Computed values

With r2SCAN+D3(BJ), we obtain for Ca₂LaC₂ (space group #166) (on the lattice of Ca2LaN2) (remark: without LO-TO splitting) a highest phonon wavenumber at q = 0 (without LO–TO splitting) of 429 cm⁻¹.
Calculations on TiPdAg₂ (space group #59) with GGA-PBEsol yield an incompressibility of 151 GPa.